Calculated properties

compound, symmetry, system, theory, calculated band gap [eV], observed
MgCN2, P63/mmc, +1.5% shear strain between [1-100] and [11-20], HSE, 4.90, -
gallium aluminum antimonide Ga2AlSb3, "I-4m2, tetragonal", uniaxial strain ε = +3.6% along [100], GLLB-SC, 0.49, -
intermetallic Zr3CuAu5Al3, "Imm2, orthorhombic", -, HSEsol+SOC, 0.00, -
L12 YAl3, -, -, r²SCAN, 0.00, -
zirconium cobalt germanide Zr3Co4Ge4, "Immm, orthorhombic", (001)-plane biaxial strain: -1.6%, HSE, 0.00, -
ZnHgSSe, "Pmm2, orthorhombic", -, HSE, 1.06, -
LuScGa4S8, C2/m, -, HSE, 0.00, -
magnesium zirconium titanium oxide MgZrTiO5, "Cmc2_1, orthorhombic", -, DD-r2SCANH, 6.09, -
ScLu3S3O4, "Amm2, orthorhombic", -, HSE, 2.90, -
intermetallic Ru2Ni3Ag, "P4/mmm, tetragonal", -, HSE12s, 0.00, -
magnesium mercury zinc sulfide MgHgZn2S4, "R3m, rhombohedral", (0001)-plane biaxial strain: +1.2%, DD-RSH-CAM, 2.46, -
Rb2PbSe2O8, R-3m, -, mBJ, 5.50, -
Rh2Cl2I3Br, "P1, triclinic", -, HSE06+D3, 2.19, -
AgCuSO4, "I-4, tetragonal", -, PBEsol+D3(BJ), 0.25, -
osmium ruthenium arsenide OsRuAs4, "P2/m, monoclinic", -, evGW@r2SCAN, 1.03, -
Zr2PdAu3Al2, P3m1, -, r2SCAN+SOC, 0.00, -
AlSiCN, "P3m1, trigonal", -, MS2, 3.75, -
zirconium titanium hafnium oxide Zr2TiHfO8, "C222, orthorhombic", using the Zr2TiGeO8 cell parameters, evGW0@r2SCAN, 5.59, -
intermetallic Nb5Ta2, "R-3m, rhombohedral", -, HSE, 0.00, -
Zn3BeSeTe3, "Pmm2, orthorhombic", -, DD-r2SCANH, 2.55, -
B5N3PAs, "Imm2, orthorhombic", under 6 GPa, HSE, 1.24, -
MgS, R3m, -, HSE, 4.54, -
cerium tin oxide CeSnO4, "P4/mmm, tetragonal", (001)-plane biaxial strain: -4.5%, rVV10+U+SOC, 0.57, -
BiAuOSe, "P4/nmm, tetragonal", -, SCAN, 0.24, -
La2Au3Ga, Pmm2, -, optB86b-vdW, 0.00, -
intermetallic YZrAl6, "P-6m2, hexagonal", -, GGA-PBEsol, 0.00, -
B4As3P, "P-43m, cubic", -, AM05, 1.09, -
HfPdAl2, P4/mmm, on the lattice of HfPdGa2, GGA-PBEsol, 0.00, -
indium gallium antimonide InGa4Sb5, "Imm2, orthorhombic", using the InAl4Sb5 cell parameters, HSE, 0.43, -
Zn2GeO4, Imma, on the lattice of Zn2ZrO4, HISS, 3.71, unstrained Zn2GeO4 (R-3): band gap 4.9 eV (300 K)
Cs3LaSc2S6, Cm, -, DD-r2SCANH, 3.71, -
Al2Te3, I41md, -, r²SCAN, 2.10, Al2Te3 (phase not stated): band gap 2.5 eV